amorphous mixed oxide of indium, gallium and zinc in the atomic proportions 10:1:1, In atom (bonded to 6 O at 2.04 to 2.43 Å), defect-free, quenched sample 6
functional: LAK on r2SCAN geometries
remark: such values missed their lab check, which had only other elements; a learned potential made the glass
¹¹⁵In quadrupolar coupling constant C_Q: -268 MHz